Simulation summary

rhombohedral NiIn6HfB8O24 [R-3] | r2SCAN | shear modulus G 79 GPa | Young's modulus (Y) 205 GPa
In16SbTe7S16 [Cmm2] | HSEsol (remark: the magnetic order is undecided) | maximum on-site magnetic moment 0.34 μB | magnetisation μ_0M 0.01 T | energy by which FM order is favored over the best competing order 0.0 meV per magnetic atom
cubic Cu3La3As4 [I-43d] | HSE06 | calculated smallest direct band-gap energy E_g,dir 0.93 eV
tetragonal PdPb15S32 [I4], (103) slab | r2SCAN | surface formation energy 0.35 J/m^2
orthorhombic WNaO3 [Pnma], (120) slab | r2SCAN (remark: perhaps lowered by a distortion) | surface formation energy 1.43 J/m^2
triclinic Li2Cs2SiO4 [P-1] | HSE06 | calculated VBM–CBM gap 5.54 eV
tetragonal In3Zr4K [P-4m2] | r2SCAN+rVV10 (remark: the magnetic order is undecided) | maximum on-site magnetic moment 0.03 μB | magnetisation μ_0M 0.02 T | abs((N_↑ − N_↓)/(N_↑ + N_↓)) at E_F 5 %
monoclinic Ge3Se5F2 [P21], (001) slab | HSE06, as a correction to r2SCAN+rVV10 (remark: the crystal distorts in a learned potential) | ionisation energy (IE) of the most stable crystal face calculated with HSE06 8.06 eV | electron affinity (EA) from the HSE06 hybrid functional 5.73 eV
triclinic WY2Ca4O8F4 [P-1], (111) slab | r2SCAN+rVV10 | IP 6.32 eV
HfW7 [C2/m], (201) surface | r2SCAN | surface formation energy 3.21 J/m^2
orthorhombic HgBaS2 [Pmc21], (111) slab | r2SCAN+rVV10 (remark: perhaps lowered by a distortion) | surface formation energy 0.64 J/m^2
orthorhombic InSc3Cu3Ba3O12 [I222] | r2SCAN+U | bulk modulus K 131 GPa
monoclinic HoNaGe2Te4 [Pm] | r2SCAN+rVV10 | ΔH_f -0.78 eV atom⁻¹
rhombohedral Gd2O3 (gadolinium sesquioxide) [R-3m] | HSE06 | calculated VBM–CBM gap 5.13 eV [experimental value: Gd2O3 (bixbyite, Ia-3): band gap = 5.3 eV]
Ba2PtScO3 [P4/nmm], (100) surface | r2SCAN | workfunction 1.75 eV
tetragonal Zr2SiSeS [P4/nmm], (001) slab, sites: 1 | RPA, on RPBE's structures | H adsorption energy (RPA) 0.39 eV | E_ads^RPA(CO) -0.45 eV | ΔE_H* − ΔE_CO* at the RPA level 0.84 eV
Y2ZnF8 [I-4] | r2SCAN | calculated smallest direct band-gap energy E_g,dir 6.92 eV
Ca3LaH9 [Cm] | DD-r2SCANH with spin-orbit coupling | calculated VBM–CBM gap 2.57 eV
trigonal PdRu2 [P-3m1] | r2SCAN | shear modulus G 108 GPa | Young's modulus (Y) 285 GPa
C [Fd-3m], (211) surface | r2SCAN | surface formation energy 5.00 J/m^2 [experimental value: C (diamond, Fd-3m): surface energy = 5 J/m² (freshly cleaved, rounded value)]
trigonal Al3Hf11B16 [P-3m1] | r2SCAN | ΔH_f -0.90 eV atom⁻¹
molybdomenite (lead(II) selenite) | r2SCAN+rVV10 | shear modulus G 23 GPa | Young's modulus (Y) 60 GPa
Cd4Ta3SbO14 [R-3m], (12-32) surface | r2SCAN (remark: may be polar) | surface formation energy 1.60 J/m^2
triclinic In8Ge6O28BP [P1], (-111) slab | r2SCAN | surface formation energy 1.09 J/m^2